Al on Hf's site next to Al on Hf's site in HfZrO4 (space group Pc) (polar orthorhombic phase, Hf and Zr in alternate (001) planes, charge -1, spin 1/2, about C1 symmetry, nucleus: Hf with 7 O at 2.05 to 2.31 Å, 3.61 Å from the atom with the most spin) was studied in HSE06 (remark: this charge is never the stable one), where its net spin within the atom's Voronoi cell equals 0.001 electrons and its d-orbital spin population in the atom's PAW sphere equals 0.001 electrons.

Rh on Zr's site in monoclinic ZrO2 (space group P21/c) (charge 0, spin 1/2, about C1 symmetry, nucleus: Rh with 6 O at 1.90 to 2.21 Å, part of the defect and with the most spin) was studied in r2SCAN on HSE06 geometries, where its net spin within the atom's Voronoi cell equals 0.651 electrons.

The C(O)-W(Hf) associate in monoclinic hafnium oxide (space group P2_1/c) (charge -2, spin 1, on the O site with 4 Hf at a mean 2.20 Å, about C1 symmetry, nucleus: Hf with 7 O at 2.03 to 2.27 Å, 3.92 Å from the atom with the most spin) was studied in PBEsol on HSE06 geometries, where its net spin within the atom's Voronoi cell equals 0.013 electrons.

The Sc(Al)-Zr(Al) associate in wurtzite aluminum nitride (space group P6_3mc) (charge -1, spin 1, about Cs symmetry, nucleus: Sc with 4 N at 2.07 to 2.13 Å, part of the defect, 2.79 Å from the atom with the most spin) was studied in DD-PBE0 on HSE06 geometries, where its net spin within the atom's Voronoi cell equals 0.454 electrons.

Be on Si's site next to interstitial O in 4H-SiC (space group P63mc) (4H polytype, charge -1, spin 1/2, on the quasi-cubic site of Si, about Cs symmetry, nucleus: Si with 4 C at 1.81 to 1.88 Å, 1.81 Å from the atom with the most spin, mean of 2 alike) was studied in r2SCAN on HSE06 geometries, where its net spin within the atom's Voronoi cell equals 0.004 electrons.

The Hf(Al)-v(O) associate in α-alumina (charge -2, spin 1/2, about C1 symmetry, nucleus: Al with 6 O at 1.79 to 2.00 Å, 3.0 Å from the atom with the most spin) was studied in r2SCAN on HSE06 geometries, where its net spin within the atom's Voronoi cell equals 0.005 electrons.

Within HSE06, the Se(Si)-Zn(Si) associate in diamond cubic silicon (charge +1, spin 1/2, about Cs symmetry, nucleus: Si with 4 Si at 2.35 to 2.36 Å, 3.8 Å from the atom with the most spin, mean of 2 alike, the lower in isotropic coupling's size of 2 such) (remark: probably depends on the cell's size) is found to have a net spin within the atom's Voronoi cell of 0.015 electrons and a spin-up minus spin-down p occupation in the atom's PAW sphere of 0.007 electrons.

The O(As)-Si(As) associate in zinc blende gallium arsenide (charge -1, spin 1/2, about C1 symmetry, nucleus: Si with 4 Ga at 2.37 to 2.42 Å, part of the defect, 4.53 Å from the atom with the most spin) was studied in r2SCAN on HSE06 geometries (remark: this charge is never the stable one), where its net spin within the atom's Voronoi cell equals 0.009 electrons.

Within r2SCAN on HSE06 geometries, the Ga(Ge)-N(Ge) associate in diamond-cubic germanium (at the measured lattice, charge -1, spin 1/2, about C3v symmetry, nucleus: Ge with 4 Ge at 2.45 to 2.46 Å, 9.67 Å from the atom with the most spin, mean of 3 alike) (remark: the cell is far too small for this state; sensitive to the k-mesh) is found to have a net spin within the atom's Voronoi cell of 0.004 electrons.

A Tc(Si) center in β-silicon nitride (charge +2, spin 1/2, about Cs symmetry, nucleus: Tc with 4 N at 1.82 to 1.85 Å, part of the defect and with the most spin) was studied in r2SCAN on HSE06 geometries, where its net spin within the atom's Voronoi cell equals 0.673 electrons.

A Mo(Ge) center in tetragonal germanium dioxide (charge 0, spin 1, about D2h symmetry, nucleus: Mo with 6 O at 1.97 to 1.99 Å, part of the defect and with the most spin) was studied in DD-PBE0 on HSE06 geometries, where its net spin within the atom's Voronoi cell equals 1.567 electrons.

A Co(Si) center in sinoite (disilicon dinitride oxide) (charge 0, spin 5/2, about C1 symmetry, nucleus: Co with 1 O at 1.78 Å and 3 N at 1.81 to 1.84 Å, part of the defect and with the most spin) was studied in r2SCAN on HSE06 geometries, where its net spin within the atom's Voronoi cell equals 3.083 electrons.

Hafnium-site vanadium in zircon-type hafnium silicate (charge 0, spin 1/2, about D2d symmetry, nucleus: V with 8 O at 2.05 to 2.17 Å, part of the defect and with the most spin) was studied in r2SCAN on HSE06 geometries, where its net spin within the atom's Voronoi cell equals 1.053 electrons.

The Y(La)-v(O) associate in hexagonal lanthanum oxide (charge -1, spin 1/2, on the O site with 6 La at a mean 2.73 Å, about C1 symmetry, nucleus: La with 7 O at 2.31 to 2.76 Å, 6.74 Å from the atom with the most spin) was studied in r2SCAN on HSE06 geometries (remark: this charge is never the stable one; the defect's images may have set the spin's place), where its net spin within the atom's Voronoi cell equals 0.008 electrons.

A Co(Mg) center in magnesium oxide (MgO) (space group Fm-3m) (charge +2, spin 1/2, about D3d symmetry, nucleus: Co with 6 O at 1.92 Å, part of the defect and with the most spin) was studied in r2SCAN on HSE06 geometries, where its net spin within the atom's Voronoi cell equals 0.958 electrons.

Hf on Ga's site next to a vacancy of Ga in beta-Ga2O3 (space group C2/m) (charge 0, spin 1, on the Ga site with 4 O at a mean 1.84 Å and the Ga site with 4 O at a mean 1.84 Å, about C2h symmetry, nucleus: Hf with 6 O at 2.06 Å, part of the defect, 3.68 Å from the atom with the most spin) was studied in DD-PBE0 on HSE06 geometries, where its net spin within the atom's Voronoi cell equals -0.001 electrons.